Computed values

| crystal | space group | system | method | remark | result |
|---|---|---|---|---|---|
| Mg2CuAlS4 | I-42m | - | MACE-MPA-0 (machine-learned potential) | - | compression modulus 63 GPa |
| C2H6Zn | P21/c | at 2 GPa | TASK | - | electron band mass 0.94 m₀ |
| CaNbVO$_6$ (calcium niobium vanadium oxide) | Cm | applied [010]–[100] shear of +4.5% | r2SCAN meta-GGA | doubtful | hole conductivity effective mass (directional harmonic mean) 3.620 m₀ |
| Hf$_6$NiAs$_2$ (hafnium nickel arsenide) | P$\bar{6}$2m | - | GGA-PBEsol | - | ΔH$_f$ -0.7 eV/atom |
| Ti$_2$Ta$_2$Cr$_2$C$_3$ (titanium tantalum chromium carbide) | C2/m | - | MACE-MPA-0 (machine-learned potential) | - | compression modulus 189 GPa |
| Mo$_4$TiSTe$_9$ | Cm | - | r2SCAN+rVV10 | - | ΔH$_f$ -0.4 eV/atom |
| Hf$_3$Zr$_2$TaN$_6$ (hafnium zirconium tantalum nitride) | P3m1 | - | rSCAN | - | DOS near E$_F$ (about ±0.4 eV) 0.268 states/eV per atom |
| CaCu$_3$O$_4$ (calcium copper oxide) | Cmmm | [010] axis strained by -1.5%, remaining dimensions unchanged | HSE06 hybrid DFT | doubtful | maximum local spin moment 0.647 μ_B |